- MgLa2YN (P4/mmm), using the MgLa2InN cell parameters: DFT-PBEsol (remark: without LO-TO splitting) highest zone-center phonon frequency 366 cm⁻¹
- ordered Sc0.625Ga0.375N (Pmmm): PET-OMAD-S (machine-learned potential) (remark: without LO-TO splitting) highest zone-center phonon frequency 690 cm⁻¹